{"compound": "NH2/NH3-terminated AlN(0001), with NH2 on 3/4 and NH3 on 1/4 of the topmost Al atoms", "system": "reaction N-H* + Ru(acac)2(CO)2 → N-Ru(acac)(CO)2* + Hacac (Ru(acac)2(CO)2 = bis(acetylacetonato)dicarbonylruthenium), 1.00 nm² supercell", "method": "r²SCAN+rVV10", "remark": "the polar slab has an unscreened field", "interatomic distance across the newly formed Ru–N bond in the relaxed product [Å]": 2.18}
{"compound": "a-Si3N4 with an areal density of 4.3 per nm² for NH2 and 4.3 per nm² for NH", "system": "reaction N-H* + RuCpEt(CO)2 → N-RuEt(CO)2* + CpH (RuCpEt(CO)2 = dicarbonyl(cyclopentadienyl)(ethyl)ruthenium), 1.16 nm² supercell", "method": "r²SCAN+rVV10", "remark": "its edge-sharing tetrahedra may be unusually reactive; one patch of a glass that a learned potential made; the slab has a lower form", "interatomic distance across the newly formed Ru–N bond in the relaxed product [Å]": 2.01}